Computed values

Crystal, System, Theory, Remark, Result
amorphous SiO2 with 4.1 OH per 100 Å² of surface, "reaction C4H11O2Si* + H2O → C4H12O3Si + H* at a full inhibitor layer of butyltrihydroxysilane (bound by Si(nBu)(OH)3 + H* → SiC4H11O2* + H2O; 2.8 per nm²), lateral cell area: 1.45 nm²", optB88-vdW//r2SCAN+rVV10, r2SCAN+rVV10 missed its lab check on layers' densities and losses; one patch of a glass that a learned potential made; the slab has a lower form, activation barrier (from the adsorbed state) 1.74 eV; transition-state energy (relative to the separated reactants) 0.85 eV; reaction energy (from the separated reactants to the adsorbed products) -0.15 eV; reaction energy (from the separated reactants to the separated products) 1.38 eV; desorption energy of the gaseous product 1.53 eV
amorphous HfO2 with 6.7 OH per 100 Å² of surface, "reaction O-H* + HfCpCl3 → O-Hf(C5H5)Cl2* + HCl (HfCpCl3 = trichloro(cyclopentadienyl)hafnium) at a full inhibitor layer of butanethiol (bound by BuSH + OH* → C4H9S* + H2O; 3.3 per nm²), lateral cell area: 1.19 nm²", optB88-vdW//r2SCAN+rVV10, "not checked against measurements; from a constrained structure, not a true saddle; one patch of a glass that a learned potential made", "transition-state energy (relative to the separated reactants) -0.46 eV; activation barrier (from the adsorbed state) 0.99 eV; shift of the transition-state energy by the inhibitor (inhibited less uninhibited surface, each at its best site) 0.73 eV"
bare Cu(111), "reaction [C5H7O2]* + HfCp(OMe)3 → OMe* + [C5H7O2]Hf(C5H5)(OMe)2* (HfCp(OMe)3 = (cyclopentadienyl)trimethoxohafnium) at a full inhibitor layer of acetylacetone (enol) (bound by Hacac → C5H7O2* + ½ H2; 2.7 per nm²), 1.48 nm² cell", r2SCAN+rVV10, not checked against measurements; a higher saddle may lie on the way; an unconfirmed saddle, transition-state energy (relative to the separated reactants) 0.27 eV; activation barrier (from the adsorbed state) 0.91 eV
bare Ru(0001) slab, "reaction Ru(chd)(CO)3 → Ru(chd)(CO)3* (between the inhibitors; Ru(chd)(CO)3 = tricarbonyl(1,3-cyclohexadiene)ruthenium) at a full inhibitor layer of (dimethylamino)trimethylsilane (bound by SiMe3(NMe2) → SiC5H14N* + ½ H2; 1.9 per nm²), 1.57 nm² surface unit cell, gas-phase pressure of 10 Pa", transition-state theory on optB88-vdW//r2SCAN+rVV10, "not checked against measurements; from a constrained structure, not a true saddle; may include the layer's own decomposition; the inhibitors move aside, over an unknown barrier; the top may be a constrained point on the way into the layer; with estimated vibrations", "log10 of the net rate per site in s⁻¹, ignoring competing reactions (150 °C) 4.2"
native-oxide model for ruthenium consisting of a disordered RuO2 layer on Ru(0001) with 3.8 OH per square nanometre, "HfCl4 adsorbed on a full inhibitor layer of pyridine (bound by pyridine → pyridine*; 1.9 per nm²), 1.57 nm² surface unit cell, gas-phase pressure of 10 Pa", transition-state theory on r2SCAN+rVV10, not checked against measurements; one patch of a glass that a learned potential made; the reference layer relaxed to a lower form; with estimated vibrations, "log10 of the equilibrium fractional coverage by the intact molecule, ignoring reactions (250 °C) 0.0"
bare W(110) slab, "bis(cyclopentadienyl)dihydridomolybdenum adsorbed on a full inhibitor layer of butanethiol (bound by BuSH → C4H9S* + ½ H2; 6.1 per nm²), less one molecule per cell,, lateral cell area: 1.48 nm²", r2SCAN+rVV10, not checked against measurements; the reference layer relaxed to a lower form, molecular adsorption energy (negative if bound) -0.57 eV
bare amorphous Al2O3, "reaction [C6H5N]H* + Ru(EtCp)2 → [C6H5N]Ru(EtCp)* + EtCpH (Ru(EtCp)2 = bis(ethylcyclopentadienyl)ruthenium) at a full inhibitor layer of aniline (bound by aniline → C6H6N* + H*; 2.7 per nm²), 1.11 nm² cell, gas at 10 Pa", transition-state theory on ωB97M-V//r2SCAN+rVV10, not checked against measurements; an unconfirmed saddle; one patch of a glass that a learned potential made; the separated products may be too high; with estimated vibrations, "log10 of the net rate per site in s⁻¹, ignoring competing reactions (150 °C) -36.4; log10 of the net rate per site in s⁻¹, ignoring competing reactions (250 °C) -27.2; log10 of the net rate per site in s⁻¹, ignoring competing reactions (350 °C) -22.8"
"β-Si3N4(0001) with 6.0 OH and 6.0 NH per nm², carrying the product of O-H* + Ru(acac)2(CO)2 → O-Ru(acac)(CO)2* + Hacac", "reaction Ru(acac)(CO)2* + H2 → RuH(CO)2* + Hacac, 1.50 nm² surface unit cell, gas-phase pressure of 10 Pa", transition-state theory on rev-vdW-DF2//r2SCAN+rVV10, not checked against measurements; the precursor's own reaction is doubtful; the slab has a lower form, "log10 of the net rate per site in s⁻¹, ignoring competing reactions (150 °C) -3.2; log10 of the net rate per site in s⁻¹, ignoring competing reactions (250 °C) -2.1; log10 of the net rate per site in s⁻¹, ignoring competing reactions (350 °C) -1.4; log10 of the net rate per site in s⁻¹, ignoring competing reactions (450 °C) -0.9"
Mo(110) + (2×1)-O(3-fold hollow) at θ = 1/2, "reaction MoCl5 → MoCl4* + Cl*, lateral cell area: 1.12 nm²", optB88-vdW//r2SCAN+rVV10, not checked against measurements, reaction energy (from the separated reactants to the adsorbed products) -3.72 eV
clean TiN(100), "reaction RuO4 → RuO3* + O* at a full inhibitor layer of iodoethane (bound by EtI → C2H5* + I*; 1.7 per nm²), less one molecule per cell,, 1.78 nm² surface unit cell, gas-phase pressure of 10 Pa", transition-state theory on rev-vdW-DF2//r2SCAN+rVV10, "not checked against measurements; from a constrained structure, not a true saddle; its electronic state is in doubt; no saddle was found; with estimated vibrations", log10 of the reaction probability per collision (250 °C) 0.0
amorphous MoO3 with 4.1 OH per nm² (a model of molybdenum's native oxide), "reaction [C5H4N]H* + Ru(EtCp)2 → [C5H4N]Ru(EtCp)* + EtCpH (Ru(EtCp)2 = bis(ethylcyclopentadienyl)ruthenium) at a full inhibitor layer of pyridine (bound by pyridine → C5H4N* + H*; 2.0 per nm²), 1.46 nm² cell", r2SCAN+rVV10, not checked against measurements; a structure isn't fully relaxed; one patch of a glass that a learned potential made, reaction energy (from the separated reactants to the adsorbed products) 0.42 eV
bare Co(0001) slab, "reaction Mo(PhEt)2 → C16H19Mo* + H* (by C-H scission; Mo(PhEt)2 = bis(ethylbenzene)molybdenum), lateral cell area: 1.47 nm²", optB88-vdW//r2SCAN+rVV10, r2SCAN+rVV10 missed its lab check on barriers; a higher saddle may lie on the way; a lower path may exist; the adsorbed molecule has a nearly broken bond, activation barrier (from the adsorbed state) 0.62 eV
clean NiAl(110), "reaction C4H9S* → C4H9* + S* at a full inhibitor layer of butanethiol (bound by BuSH → C4H9S* + ½ H2; 6.5 per nm²), lateral cell area: 0.92 nm²", rev-vdW-DF2//r2SCAN+rVV10, r2SCAN+rVV10 missed its lab check on layers' densities and losses, activation barrier 0.94 eV